DFT results

Compound, System, Functional, Remark, Result
H/Si(100)-(2×1) with H-Si-Si-H dimers, "etch step (*Si)2(*SiH)CH + H(g) → (*Si)2CH2 + *SiH• (H• breaking the C-Si dimer bond, from the C side; C in place of the reacting Si atom), simulation box with 1.18 nm² in-plane area", RPBE//r²SCAN+rVV10, not checked against measurements, reaction energy from separated reactants to product -1.87 eV
"methylated amorphous SiO₂ as a model for SiOCH, with 2.8 Si–CH₃ nm⁻² and 1.4 OH nm⁻²", "reaction Ru(C6H6)(chd) → Ru(C6H6)* + chd (with further changes of bonds; Ru(C6H6)(chd) = (benzene)(1,3-cyclohexadiene)ruthenium), 1.45 nm² of surface per supercell", optB88-vdW//r²SCAN+rVV10, not checked against measurements; one patch of a glass that a learned potential made; other bonds change too; the slab may have a lower form, reaction energy between isolated reactants and isolated products 1.12 eV
scission of surface-bound CHCHCHCHCHCH into surface-bound CHCHCHCH and C₂H₂ on Mo(110), -, RPBE//rev-vdW-DF2, not checked against measurements, ΔrE for separately adsorbed species -1.09 eV
bare Ru(0001), "reaction AlMe2(OiPr) → AlMe(OiPr)* + Me* (AlMe2(OiPr) = isopropoxodimethylaluminium) at a full inhibitor layer of (dimethylamino)trimethylsilane (bound by SiMe3(NMe2) → SiC5H14N* + ½ H2; 1.9 per nm²), 1.57 nm² cell", optB88-vdW//r²SCAN+rVV10, "not checked against measurements; the inhibitors move aside, over an unknown barrier", "reaction energy before product desorption, relative to the separated reactants -1.28 eV"
clean W(110) surface, "reaction Mo(CO)6 → Mo(CO)5* + CO* at a full inhibitor layer of butanal (bound by butanal → C4H7O* + ½ H2; 4.0 per nm²), 1.48 nm² of surface per supercell", rev-vdW-DF2//r²SCAN+rVV10, "not checked against measurements; the inhibitors move aside, over an unknown barrier", "reaction energy before product desorption, relative to the separated reactants -0.24 eV"
CaMgSi₂O₆ with an amorphous structure, "reaction Ca-O + H2O → Ca-OH + H-O of one molecule with one Ca-O bond, at one 2.36 Å bond picked as typical, with the attacked Ca bonded to 6 O, and the leaving O to 1 Si, 1 Mg and 1 Ca at angles of 104° and 129° to the bond", PBE0-D3(BJ) on r²SCAN+rVV10 geometries, the same calculation in r2SCAN+rVV10 missed its lab check on reaction energies; a learned potential made the glass; other bonds change too; the search is unsure in glasses with a metal; the attacked bond doesn't fully break, "energy change on reaction, starting from the free gas and the gas-free glass (negative when favoured) 0.77 eV"
"hydroxylated monoclinic ZrO2(-111), with 4.5 bridging OH per nm²", "reaction OH* + EtSH → SEt* + H2O (surface group's replacement), 1.33 nm² cell", ωB97M-V//r²SCAN+rVV10, not checked against measurements; the product isn't quite the equation's, "energy of the separated products relative to the separated reactants -0.21 eV; energy of the adsorbed products relative to the separated reactants, before desorption -1.25 eV; energy of desorption of the gaseous product 1.04 eV"
amorphous HfO₂ with 6.7×10¹⁴ OH/cm², "reaction [C4H10N]* + HfCl4 → Cl* + [C4H10N]HfCl3 at a full inhibitor layer of butylamine (bound by BuNH2 + OH* → C4H10N* + H2O; 4.2 per nm²), less one molecule per cell,, 1.19 nm² of surface per supercell", r²SCAN+rVV10, not checked against measurements; one patch of a glass that a learned potential made, reaction energy between isolated reactants and isolated products -0.23 eV
dissociation of adsorbed CCHCHCCHCHCH₂CO into adsorbed CCHCHCCHCHCHCO and H on Rh(211), -, rev-vdW-DF2, not checked against measurements, ΔrE for separately adsorbed species -0.10 eV
amorphous SrTiO3, "reaction Sr-O + H2O → Sr-OH + H-O of one molecule with one Sr-O bond, at one 2.59 Å bond picked as typical, with the attacked Sr bonded to 7 O, and the leaving O to 1 Ti and 3 Sr at angles of 106°, 110° and 118° to the bond", rev-vdW-DF2 on r²SCAN+rVV10 geometries, the same calculation in r2SCAN+rVV10 missed its lab check on reaction energies; a learned potential made the glass; other bonds change too; the search is unsure in glasses with a metal; the attacked bond doesn't fully break, "energy change on reaction, starting from the free gas and the gas-free glass (negative when favoured) 0.23 eV"
β-Si3N4(0001) with 6.0 OH and 6.0 NH per nm², "reaction O-H* + MoO2(acac)2 → O-MoO2(acac)* + Hacac (MoO2(acac)2 = bis(acetylacetonato)dioxomolybdenum), 1.50 nm² cell", r²SCAN+rVV10, not checked against measurements; the slab has a lower form, "reaction energy before product desorption, relative to the separated reactants -1.00 eV; reaction energy between isolated reactants and isolated products -0.35 eV; energy required to desorb the gaseous product 0.66 eV"
surface reaction of acac ligands with adsorbed NH₃ to adsorbed Hacac and NH₂ on Ir(111), "Hacac: acetylacetone (enol), acac: acetylacetonate", rev-vdW-DF2, not checked against measurements, ΔrE for separately adsorbed species 0.41 eV
pristine (100) surface of TiN, "reaction acetone → C3H5O* + H* (by C-H scission, with the H going to the surface's N), 1.16 nm² of surface per supercell", r²SCAN+rVV10, not checked against measurements, "reaction energy from the separated reactants to the adsorbed products, with the surface annealed -0.81 eV"
4H-SiC(0001) with a single hydrogen atom chemisorbed on each first-layer Si atom, "etch step (*C)2SiH2 + H(g) → (*C)SiH2• + *CH (H• breaking the Si-C back bond, from the C side; once the site has reacted with 1 H2), simulation box with 0.98 nm² in-plane area", r²SCAN+rVV10, not checked against measurements; on the hexagonally stacked one of this polytype's two terraces; other bonds change too, reaction energy from separated reactants to product -0.27 eV
CHCHCCHO* + O* -> CHCHCCO* + OH* on Cu (111), -, optB88-vdW//rev-vdW-DF2, not checked against measurements, ΔrE for separately adsorbed species -0.18 eV